Calculated properties

compound; space group; system; functional; remark; result
AuAgCu; Imm2; -; HSE06; without LO-TO splitting; top optical phonon 159 cm⁻¹
SrZnCdF₆; P312; ε_biax = -1% in the (0001) plane; r2SCAN; -; "lowest optical phonon at the zone centre (negative if imaginary) 55.45 cm⁻¹; mean electronic relative permittivity 2.203; long-wavelength refractive index (mean over directions) 1.484; birefringence (extraordinary less ordinary index) -0.033"